NaMn4O8 (P41), element: Na / r2SCAN+U / average voltage for full Na extraction: 3.13 V
NaTiV$_{2}$O$_{6}$ (C2/m, No. 12), element: Na / r2SCAN+U / average voltage for full Na extraction: 2.19 V